First-principles data

LAK on r2SCAN geometries run on amorphous gallium zinc oxide with an atomic Ga:Zn ratio of 1:5, Zn atom (bonded to 4 O; 3.40 Å from the defect) at interstitial H (charge -1; as H on metal; nearest metals Zn at 1.7 Å, Ga at 1.8 Å, Zn at 2.2 Å, Zn at 3.0 Å and Zn at 3.1 Å) (remark: such values missed their lab check; a learned potential made the glass; usually not the lowest form at this charge) finished: ⁶⁷Zn NMR quadrupolar coupling parameter C_Q = 27.5 MHz
HSE06 on r2SCAN geometries run on a-InGaZnO (In:Ga:Zn = 2:1:3), Zn atom (bonded to 4 O; 2.86 Å from the defect) at an O vacancy holding two H (charge +2; as one H on metal and a hydroxyl; the missing O was bonded to 4 In; nearest metals In at 2.2 Å, In at 2.2 Å, In at 2.5 Å, Zn at 3.0 Å and In at 3.1 Å) (remark: such values missed their lab check; a learned potential made the glass; includes a lasting rearrangement of the glass) finished: ⁶⁷Zn NMR quadrupolar coupling parameter C_Q = 24.3 MHz